Computed values

- saddle point for the gas-phase Pt(CH3)2(CO)2 + Cl → Pt(CH2)(CH3)(CO)2 + HCl abstraction reaction, doublet reaction channel: ωB97X-D3(BJ) C-H distance (breaking bond) 1.35 Å, Mayer bond order for the C-H bond being cleaved 0.46, length of the developing chlorine–hydrogen bond 1.50 Å, Mayer bond order (MBO) of the Cl–H bond being formed 0.56
- saddle point for the gas-phase Ta(CH3O)5 + O → Ta(CH3O)4(HCHO) + OH abstraction reaction, along the triplet reaction coordinate: ωB97X-D3(BJ) C-H distance (breaking bond) 1.20 Å, Mayer bond order for the C-H bond being cleaved 0.72, length of the developing oxygen–hydrogen bond 1.43 Å, Mayer bond order (MBO) of the O–H bond being formed 0.27
- the reactant complex of the gas-phase abstraction Al(N(CH3)2)3 + CH3 → Al(CH3NCH2)(N(CH3)2)2 + CH4, doublet: ωB97X-D3(BJ) C–H distance (bond broken in the reaction) 1.10 Å, MBO(C–H) for the bond broken during the reaction 0.95, C–H separation for the bond created by the reaction 2.90 Å, MBO(C–H) for the bond formed during the reaction 0.00
- the reactant complex of the gas-phase abstraction Nb((CH3)3CN)(N(CH3)2)3 + OH → Nb(CH3C(CH2)(CH3)N)(N(CH3)2)3 + H2O, doublet: ωB97X-D3(BJ) C–H distance (bond broken in the reaction) 1.10 Å, MBO(C–H) for the bond broken during the reaction 0.96, O–H separation for the bond created by the reaction 3.74 Å, MBO(O–H) for the bond formed during the reaction 0.00